Simulation summary

Within BEEF-vdW, BaCu3O4 (space group Cmmm, No. 65) (remark: doubtful: the moment doesn't fit the electron count, so bands are partly filled on this k-mesh) is found to have a maximum site-projected spin moment of 0.323 Bohr magnetons. Within PET-OMat-S (machine-learned potential), the neutral In vacancy (site 1 of 2) in Al3GaIn2Sb6 (space group P3m1, No. 156) (36-atom cell, from the pure elements) is found to have a formation energy of 1.82 eV. A neutral Sb vacancy in CrPt6Sb (space group P4/mmm) (32-atom cell, from the pure elements) was studied in HSE06 (remark: doubtful: it includes the strain energy of another functional's geometry), where its formation energy equals 2.61 eV. Within MACE-MPA-0 (machine-learned potential), the (100) facet of LaMgPt (space group P4/nmm, No. 129) (8.4 Å film) is found to have a surface energy of 0.79 J m-2. Within LAK, PtS4Se2Sn2 (space group Cm, No. 8) (remark: doubtful: it includes the strain energy of another functional's geometry) is found to have a mixing energy relative to Sn2PtS6 and Sn2PtSe6 in the C2/m structure of 18.83 meV/atom. Co4Cu2Ni (space group C2/m, No. 12) was studied in PET-OMat-S (machine-learned potential), where its B0 equals 176 GPa. Hf2Ni4Si4Zr (space group Immm, No. 71) was studied in PBEsol, where its enthalpy of formation equals -0.95 eV per atom. Within WC, the neutral Ge vacancy in GeO4Si (space group Cmmm, No. 65) (24-atom cell) (remark: doubtful: the moment doesn't fit the electron count, so bands are partly filled on this k-mesh) is found to have a M_tot per cell of 3.291 Bohr magnetons and a maximum site-projected spin moment of 0.395 Bohr magnetons.